| Crystal | Symmetry | Case | Functional | M_tot per cell [μ_B] | Largest atomic spin magnetic moment [μ_B] |
|---|---|---|---|---|---|
| ZnMg2S2Se | #36 | zinc-site copper (CuZn), on 1 of 8 sublattice sites | BLYP | 1 | 0.367 |